Simulation summary

With r2SCAN, we obtain for Mn2Co3Si (Cmmm) a total magnetic moment per atom of 1.52 μB per atom.
Calculations on Ca5LuGe3 (Imm2) with PBEsol yield a total magnetic moment per atom of 0.00 μB per atom.